Ca₂OTe [No. 129] was studied in DFT (PBEsol), where its bulk modulus equals 57 GPa.
Within MACE-MPA-0 (machine-learned potential), EuIn₂O₄I [No. 123] is found to have an energy of formation of -1.70 eV/atom.
the scandium indium aluminum nitride ScIn₂AlN₄ [No. 160] was studied in r2SCAN meta-GGA (remark: doubtful), where its hole mass (harmonic mean over directions) equals 0.624 m_e.
HgCd₂SSe₂ [No. 156] was studied in DFT (PBEsol), where its bulk modulus equals 54 GPa.
PtGe₂ (platinum digermanide) [No. 58] was studied in r2SCAN-L, where its energy of formation equals -0.28 eV/atom.
In₄PAsSb₂ [No. 115] was studied in SCAN+rVV10, where its energy of formation equals -0.18 eV/atom.
V (vanadium metal) [No. 229] was studied in vdW-DF3-opt1, where its density of states within about 0.2 eV of the Fermi level equals 1.758 states/eV per atom and its mean Fermi velocity equals 4.045 10⁵ m/s.
Al₃NP₂ [No. 186] (at 7.5 GPa) was studied in DFT (PBEsol) (remark: doubtful: the gap is so narrow that the bands may be crossed or inverted), where its theoretical band gap equals 0.06 eV.
Within vdW-DF3-opt1, BaB₂SiS₆ [No. 1] is found to have an energy of formation of -1.06 eV/atom.
Within DFT (PBEsol), Cd3SSe2 [Cm] is found to have a lattice constant a of 7.333 Å, a lattice constant b of 4.243 Å, a lattice constant c of 10.39 Å, a density of 5.415 g/cm³, a mean distance to the nearest neighbour of 2.576 Å and a mean distance from Se to its 4 nearest neighbours of 2.621 Å.
Within HSE06 hybrid DFT, the magnesium silver tin sulfide MgAg₂SnS₄ [No. 111] is found to have a theoretical smallest direct gap of 1.629 eV.
Mo₄S₂Se₅Te [No. 156] (on the lattice of Ti4S2Se5Te) was studied in r2SCAN+rVV10, where its density of states within about 0.4 eV of the Fermi level equals 0.638 states/eV per atom.
Within r2SCAN+D3(BJ)-ATM, the lanthanum iridium oxide La₆IrO₁₂ [No. 148] (+2.4% uniaxial strain along [0001]) is found to have a volume of 16.1 Å³/atom.
BiGeTe₂ [No. 166] was studied in vdW-DF2, where its lowest optical phonon at the zone centre (negative if imaginary) equals -44.03 cm⁻¹.
Within MACE-MPA-0 (machine-learned potential), intermetallic WMoNi₂ [No. 6] (remark: without LO-TO splitting) is found to have a top optical phonon of 211 cm-1.
paraelectric barium aluminum oxide was studied in DFT-LDA, where its mean electronic relative permittivity equals 3.055, its long-wavelength refractive index (mean over directions) equals 1.748 and its birefringence (extraordinary less ordinary index) equals 0.012. As measured, BaAl2O4 (P63) has a refractive index of 1.683 (at 589 nm).